1. Pt6Ni2Al, film, in (001) orientation,, about 8 Å thick (on the ordered crystal's own axes), with Pd for the outermost Pt: PBEsol mean distance to the closest neighbouring atom 2.570 Å, out-of-plane distance between the outermost atoms 6.570 Å, minimum distance d_min from a substitution site to any atom in the rest of the slab 2.587 Å